Simulation summary

WRh3 in P63/mmc, hexagonal by HSEsol → calculated band gap 0.0 eV
β-Ga2Se3 in Cc, +3.6% shear strain between [100] and [010] by DFT-LDA → calculated smallest direct gap 0.975 eV; vs lab value: unstrained Ga2Se3 (β, Cc): band gap = 1.98 eV (300 K, electrical)